DFT results

| Formula | Symmetry | System | Method | Mean electron mass [electron masses] |
|---|---|---|---|---|
| La2ScAlO6 | I4/m | (001) in-plane biaxial strain of -0.8% | DFT (r2SCAN) | 0.66 |
| In2Ga3BN6 | P3m1 | - | RPBE | 0.15 |
| BaSrTi2O6 | Amm2 | +3% biaxial strain in the (001) plane, other dimensions held | DFT (PBE) | 0.71 |
| InGa2AlO6 | R3 | - | DFT (PBE) | 0.25 |
| w-BN | P63mc | -3% uniaxial strain along [0001] | DFT (PBEsol) | 0.40 |
| InGaAl2Se6 | Pm | - | PBE+D3(BJ) | 0.21 |
| Sc2InAl2N5 | I4/mmm | uniaxial strain ∥ [001]: -2% | DFT (r2SCAN) | 0.35 |
| Ga2AlN3 | Cm | uniaxial strain ∥ [100]: +1.5% | DFT (PBEsol) | 0.21 |